- SiO2 on Si(111), Si atom (bonded to 4 O at 1.60 to 1.63 Å; 3.7 Å from the defect's centre; 1.7 Å into the amorphous SiO2 from the interface) at interstitial H (charge 0; spin moment 1 μB; 2.0 Å into the amorphous SiO2 from the interface) in a stack: r²SCAN ΔSCF on HSE06 geometries (remark: atoms' shifts narrowly missed their lab check; one small model of the interface; the mean of any spin-split line; a bond of the stack has broken; the frozen core made Si's shifts 12% too large in test molecules; includes this model's interface dipole) core-level Si 2p binding-energy shift (relative to the mean line inside the Si without the defect) 3.43 eV
- SiO2 on Si0.75Ge0.25(001) pseudomorphic to Si, Si atom (bonded to 2 Si at 2.31 to 2.34 Å and 1 Ge at 2.44 Å; 0.0 Å from the defect's centre; 0.7 Å into the Si0.75Ge0.25 from the interface) at a Si dangling bond (backed by two Si and one Ge, a centre of the Pb family) (charge -1; 0.7 Å into the Si0.75Ge0.25 from the interface) in a stack: HSE06 ΔSCF (remark: atoms' shifts narrowly missed their lab check; one small model of the interface; the alloy is an ordered stand-in; the frozen core made Si's shifts 12% too large in test molecules) core-level Si 2p binding-energy shift (relative to the mean line inside the Si0.75Ge0.25 without the defect) -1.46 eV
- nitrided SiO2 on the 4H-SiC{0001} faces, Si atom (bonded to 3 O at 1.61 to 1.63 Å and 1 Si at 2.36 Å; 1.4 Å from the defect's centre; 3.5 Å into the amorphous SiO2 from the interface at the C face (000-1) of 4H-SiC) at an O vacancy (charge 0; 3.4 Å into the amorphous SiO2 from the interface at the C face (000-1) of 4H-SiC) in a stack: PBEsol ΔSCF on HSE06 geometries (remark: atoms' shifts narrowly missed their lab check; one small model of the interface; the frozen core made Si's shifts 12% too large in test molecules; includes this model's interface dipole) core-level Si 2p binding-energy shift (relative to the mean line inside the 4H-SiC without the defect) 1.63 eV, initial-state part of the Si 2p shift (relative to the mean line inside the 4H-SiC without the defect) 0.49 eV, final-state (screening) part of the Si 2p shift (relative to the mean line inside the 4H-SiC without the defect) 1.14 eV